ordered Ba2.5Ca0.5Ga2 [C2/m]; DFT (r2SCAN); plasma frequency: 0.56 eV; rms Fermi velocity: 1.55 ×10⁵ m/s; resistivity times mean free path: 256 ×10⁻¹⁶ Ω m²; lowest plasma frequency: 0.42 eV; highest plasma frequency: 0.67 eV; resistivity times mean free path along best axis: 191 ×10⁻¹⁶ Ω m²
MgCo2Si [P4/mmm]; DFT (r2SCAN); resistivity times mean free path along worst axis: 19.7 ×10⁻¹⁶ Ω m²
intermetallic Ba2ZnIn7 [P-4m2]; DFT (r2SCAN); field gradient Vzz (Ba): 3.28 ×10²¹ V/m²; field gradient's asymmetry (Ba): 0.49; quadrupole coupling size (Ba): 18.7 MHz; highest NQR line (Ba): 9.74 MHz; field gradient Vzz (Zn): -3.56 ×10²¹ V/m²; field gradient's asymmetry (Zn): 0.00
lithium cobalt chromium oxide Li2CoCrO4 [P2/m]; r2SCAN+U shifted to the HSE06 gap; onset of direct absorption at 1 per μm: 3.86 eV; theoretical onset above band gap: 0.20 eV; onset of direct absorption at 10 per μm: 4.01 eV; direct absorption at 589 nm: 0.00 per μm; efficiency of an ideal solar cell 0.5 μm thick by direct absorption: 0.2 %
CaAgFeF6 [P42nm]; r2SCAN+U; field gradient Vzz (Fe): 1.57 ×10²¹ V/m²; field gradient's asymmetry (Fe): 0.05
TiVO4 [P1]; hybrid DFT (HSE06); sizes of the largest moments within atomic spheres (V): 0.77 μB
O12 P3 Rb1 Sn2 [R-3]; DFT (r2SCAN); distance to the next valence band: 0.00 eV
Ge1 Hg1 Se1 [P3m1]; r2SCAN+rVV10; electrons per atom (filled shells, Hg 5d): 10; band centre from the valence band top (filled shells, Hg 5d): -6.32 eV; electrons per atom (filled shells, Ge 4s): 1.8; band centre from the valence band top (filled shells, Ge 4s): -7.37 eV; electrons per atom (filled shells, Ge 4p): 2.2; electrons per atom (filled shells, Se 4p): 4.3
copper chromium oxide Cu5Cr2O10 [P-1]; r2SCAN+U; magnetisation: 0.17 T; spin polarisation at Fermi level: -100 %
intermetallic ZnSn [P6_3/mmc]; DFT (r2SCAN); field gradient Vzz (Zn): -1.22 ×10²¹ V/m²; field gradient's asymmetry (Zn): 0.00; quadrupole coupling size (Zn): 3.60 MHz; highest NQR line (Zn): 1.08 MHz; field gradient Vzz (Sn): 4.25 ×10²¹ V/m²; field gradient's asymmetry (Sn): 0.00
C14H12CdO8S [P2/c]; r2SCAN+rVV10; volume: 10.0 Å³ per atom
LiZnRhF6 [P42nm]; DFT (r2SCAN); volume: 11.2 Å³ per atom